First-principles data

Formula	Symmetry	Case	Functional	Remark	Result
pristine Ir(111)	-	ordered monolayer of the alcohol C4H10O (R-OH → RO* + ½ H2, R = butyl), coverage 5.24 molecules nm⁻², 1 per surface cell	r2SCAN+rVV10 on rev-vdW-DF2 geometries	this kind of calculation missed its lab check; such changes were mostly too negative	change in work function on coating -1.26 eV
HfSiO4	I41/amd	B on Si's site next to N on O's site, in its lowest form at each charge	HSE06 hybrid DFT	the pair may not be bound; not checked against measurements	relaxation volume (charge -2, Fermi level at the valence band top) -1.9 Å³; relaxation volume (charge -2, Fermi level at the conduction band bottom) -9.8 Å³; slope of the formation energy with tensile biaxial strain in the (001) plane (charge -2, Fermi level at the valence band top) 33 meV/%; slope of the formation energy with tensile strain under uniaxial stress along [100] (charge -2, Fermi level at the valence band top, minimum over orientations) 14 meV/%; slope of the formation energy with tensile strain under uniaxial stress along [100] (charge -2, Fermi level at the valence band top, maximum over orientations) 18 meV/%
oxygen vacancy near the a-HfO2/a-In3GaZn2O8 interface	-	2.0 Å into the amorphous In3GaZn2O8 from interface 2, total charge 0, reaction: the O vacancy + H2 → 2 H on its cations	HISS + transition-state theory with a kT/h prefactor	one path at one site in one model; only one step of a longer route, starting from an intermediate; not checked against measurements	log10 of the zero-point-corrected forward rate per second (at 125 °C) 6.8; log10 of the zero-point-corrected forward rate per second (at 400 °C) 9.5; log10 of the zero-point-corrected reverse rate per second (at 125 °C) 2.0; log10 of the zero-point-corrected reverse rate per second (at 400 °C) 6.7
wurtzite GaN	P63mc	Mn on Ga's site next to S on N's site, charge +1, spin 2, about Cs symmetry, nucleus: Mn with 3 N at 1.90 to 1.97 Å and 1 S at 2.34 Å, part of the defect and with the most spin	HSE06 hybrid DFT	transition-metal guests' couplings missed their lab check; the orbital term is left out, and may be large	isotropic ⁵⁵Mn hyperfine coupling a -56.7 MHz; axial ⁵⁵Mn hyperfine coupling b (A∥ = a + 2b) 19.7 MHz
TiSi	Pnma, orthorhombic	palladium diffusing by the vacancy mechanism, Ti-site substitution plus Ti vacancy, b < c < a cell convention	PBEsol on r2SCAN geometries	not checked against measurements; activation energies built on it missed their lab check	migration barrier (along [010]) 3.26 eV; upper bound on the migration barrier (in all three dimensions) 3.74 eV; top of the highest hop in which the guest moves (above the lowest guest-vacancy pair) 1.41 eV
tetragonal perovskite BaTiO3	-	interstitial platinum atom	G0W0@r2SCAN + r2SCAN relaxation energies	the perfect host is probably unstable at 0 K; a lower state may be missing; spin-orbit coupling matters here, and is left out; less sure for a partly filled d or f shell; a charge may not be stable; the host's gap is unsure; not converged with the cell's size; not checked against measurements	transition level above valence band (+3/+2) 0.21 eV
shorted MIM capacitor with Rh(110) electrodes and a tetragonal (P42/nmc) ZrO2(100) dielectric	-	8 cation planes, film clamped to the polar phase's lattice, pseudocubic indices, fourfold axis in-plane along the polar phase's long axis, fcc Rh strained to the film, abrupt single-domain model	r2SCAN+rVV10	the same calculation in HSE06 missed its lab check	electron barrier (mean of both interfaces) 1.79 eV; hole barrier (mean of both interfaces) 2.84 eV
elementary step RuCl4* + Zn* ⟶ RuCl3* + ZnCl* on Zn-precovered Ru(0001) at 15.7 Zn per nm²	-	supercell area of 1.02 nm²	rev-vdW-DF2	this method missed its lab check on clean surfaces' barriers; the path's real top is probably higher; the barrier may be too low, as DFT didn't follow the whole path; only an estimate, as no saddle converged	activation barrier from the separately adsorbed reactants 0.31 eV